Task: estimate the DFT-HSE06 result for CoPtCuAl3 intermetallic in Pmm2.
Answer: D(E) averaged from about 0.2 eV below to about 0.2 eV above E_F 0.256 states/eV per atom, spin polarization P close to the Fermi level -4.69 % and max. atomic spin moment m_s 2.062 μB

Q: What does HSE06@PBE give for RbYCl2Br2 in R3m?
A: The calculated energy gap is 5.6 eV.